First-principles data

Task: estimate the PBEsol ΔSCF on r2SCAN+rVV10 geometries result for a C atom (in C2H6NSb; bonded to 3 H and N; one of 2 alike) of the adsorbed product of the step O-H* + O-Sb(NMe2)2* → (O)2Sb(NMe2)* + HNMe2 (earlier: Sb(NMe2)3 binds at O-H and loses NMe2 as HNMe2) on amorphous SiO$_2$ with 4.1 OH groups/nm² (adsorbed at an areal density of 0.69/nm²) (remark: its lab check passed, but had no case like this; one small patch, and a learned potential made the glass; the surface is metastable, as it has a lower form; the product may have lower forms; less sure, as electrons probably drifted into a level that the hole pulls down).
Answer: C 1s binding energy (referenced to the vacuum level of the adsorbate-free surface, calibrated to one measured line) 291.17 eV

Q: What does LDA on r2SCAN+rVV10 geometries give for a free-standing (111) slab of polar orthorhombic (Pca21) HfO$_2$ with 6 cation layers (1 Si_Hf per 1×2 surface cell (90 Å²) in cation layer 1 from the P− surface, 2 × (OH⁻ on P+, H⁺ on P−) adsorbed per cell, polar axis ∥ [001]) (remark: not checked against measurements; sensitive to the arrangement of H)?
A: The doping-induced change in the vacuum level difference (positive polar surface minus negative polar surface) is -0.28 eV.

Task: estimate the r2SCAN result for AlN (aluminum nitride) (F$\bar{4}$3m, #216) (fully relaxed (111)[11$\bar{2}$] shear deformation).
Answer: lowest vibrational frequency of a small supercell strained 31.5% in shear (rigid translations removed, imaginary shown as negative) 6.27 THz

Task: estimate the PW6B95-D3(BJ)//ωB97X-D3(BJ) result for the exchange reaction Sn(CH$_3$)$_2$Cl$_2$(g) + Al(CH$_3$)$_3$(g) → Sn(CH$_3$)$_3$Cl(g) + Al(CH$_3$)$_2$Cl(g) (remark: not checked against measurements).
Answer: Δ‡H at 298 K (singlet PES, referenced to separated reactants) -3.6 kJ/mol